Formula; Case; Theory; Remark; Energy of the Sn interstitial or interstitialcy above the most stable state of Sn there [eV]
Sn interface diffusion at the Rh(111) ∥ α-quartz SiO2(0001) CSL interface (O-terminated); periodic interface cell with 13:4 surface cells, 13.9° between the lattices, SiO2 strain -1.5% × -1.5%; RPBE; "the same calculation in r2SCAN missed its lab check; an idealized interface; metastable, as the host can rebuild around the defect"; 0.87